With rev-vdW-DF2, we obtain for A7 P (R-3m) (-1% biaxial strain in the (0001) plane) an optical reflectance for 589 nm light of 59.78 %, a RI at 589 nm of 4.547, an extinction coefficient k at 589 nm of 3.801, a RI at 193 nm of 1.033 and an extinction coefficient k at 193 nm of 3.061. In the lab, unstrained P (white, I-43m) shows a refractive index of 2.144 (at 589 nm, 298 K).

With HSE06, we obtain for SnMgS₂ (P4/nmm) an optical reflectance for 589 nm light of 35.79 %, a RI at 589 nm of 3.947, a RI at 193 nm of 2.307 and an extinction coefficient k at 193 nm of 1.742.

With r2SCAN, we obtain for Hf3Ta2WN6 (P3m1) (-1.5% uniaxial strain along [11-20]) an optical reflectance for 589 nm light of 38.03 %, a RI at 589 nm of 3.060, an extinction coefficient k at 589 nm of 1.808, a RI at 193 nm of 2.550 and an extinction coefficient k at 193 nm of 1.551.

Calculations on VAg8 (I4/mmm) with r2SCAN (remark: doubtful: two programs disagree under PBEsol) yield an optical reflectance for 589 nm light of 75.22 %, an extinction coefficient k at 589 nm of 4.179, a RI at 193 nm of 0.982 and an extinction coefficient k at 193 nm of 1.448.

Calculations on Hf₄SiC₃ (P6₃/mmc) with r2SCAN yield an optical reflectance for 589 nm light of 49.30 %, a RI at 589 nm of 3.099, an extinction coefficient k at 589 nm of 2.766, a RI at 193 nm of 1.961 and an extinction coefficient k at 193 nm of 1.810.

Calculations on In2GaP2As (Immm) (at 20 GPa) with r2SCAN yield an optical reflectance for 589 nm light of 36.76 %, a RI at 589 nm of 3.885, a RI at 193 nm of 1.093 and an extinction coefficient k at 193 nm of 2.250.

With v2-sregTM, we obtain for Cu₂SiSe₃ (Cm) an optical reflectance for 589 nm light of 31.52 %, a RI at 589 nm of 3.440, an extinction coefficient k at 589 nm of 0.615, a RI at 193 nm of 2.308 and an extinction coefficient k at 193 nm of 1.893.

Calculations on Al₁₂Mn (Im3̄) with r2SCAN yield an optical reflectance for 589 nm light of 70.86 %, a RI at 589 nm of 4.336, an extinction coefficient k at 589 nm of 5.572, a RI at 193 nm of 0.402 and an extinction coefficient k at 193 nm of 2.475.